First-principles data

Calculations on a freestanding Ga2O3 membrane with (100) faces and 6 cation layers, taken from the β polymorph (C2/m) (indexed on a 12.2 × 3.0 × 5.8 Å cell, 2×1 supercell, clean, 1 In substituting for Ga per 35 Å² cell in the second cation layer) with r2SCAN+rVV10 (remark: not checked against measurements) yield a solution energy (taking up bixbyite In2O3 and giving off β-Ga2O3) of 0.296 eV per In and a change in vacuum-level discontinuity on dopant incorporation (surface near the dopants minus remote surface) of -0.17 eV.